DFT results

When a free-standing (111) nanofilm (thickness 3.1 nm) of titanium disilicide (space group Fddd) (with a the shortest axis and c the longest, 50 atomic layers, both faces Si-terminated and cut 0.28 Å above the next Si layer, 300 K, current along [10-1]) is calculated with DFT-r2SCAN (remark: not checked against measurements; partly reconstructed from the ideal cut), the ballistic conductance per width (Fermi level shifted by -0.2 eV) is 19.4 G₀/nm, the ballistic conductance per width (Fermi level shifted by -0.1 eV) is 19.0 G₀/nm, the ballistic conductance per width (Fermi level shifted by +0.1 eV) is 15.6 G₀/nm and the ballistic conductance per width (Fermi level shifted by +0.2 eV) is 14.3 G₀/nm.
When a free-standing 1.86 nm thick (101) film of Ru2Al3 (space group I4/mmm) (31 atomic layers, both faces Al-terminated and cut 0.58 Å above the next Al layer, 300 K, current along [010]) is calculated with DFT-r2SCAN (remark: not checked against measurements), the ballistic conductance per width is 12.5 G₀/nm, the ballistic conductance per cross-sectional area is 0.520 ×10¹⁵ S/m², the ratio to the bulk's ballistic conductance per area is 1.07 and the ratio to the bulk's conductivity (at the same constant relaxation time) is 0.754.